DFT results

alpha′-alane
functional: the RPA on two polymorphs (on PBE's orbitals)
RPA energy relative to the other polymorph: 9 meV/atom

lithium metaborate (LiBO2) [#122]
functional: the RPA on two polymorphs (on PBEsol's orbitals)
RPA energy relative to the other polymorph: -27 meV/atom

B2 rubidium iodide
functional: the RPA on two polymorphs (on PBEsol's orbitals)
RPA energy relative to the other polymorph: 26 meV/atom